DFT results

Formula & Symmetry & Theory & Net moment [μB/atom] \\
\hline
Ca4PuH10 & R-3m & DFT (r2SCAN) & 0.40 \\